Calculated properties

* MgPtSi in Pnma, no. 62: r2SCAN volume 16.0 Å³ per atom
* Si: silicon with 1 B and 1 H added, and 3 Si removed, structure 109115: PBEsol energy from the start -0.38 eV
* aluminum-doped GeO<sub>2</sub> with a dopant concentration of 10^18 cm⁻³, annealed at 850 °C after growth at 900 °C, an anion share of 1 and a hydrogen partial pressure of 10^0 bar: r2SCAN (remark: hydrogen from H2 or its compound with the anion, whichever gives it the lower chemical potential) Fermi level at 300 K 0.118 eV, log10 of the solubility per cm³ 20.30, supersaturation -1.09 eV
* ZrIr in Pm-3m: r2SCAN magnetic moment 0.00 μB per atom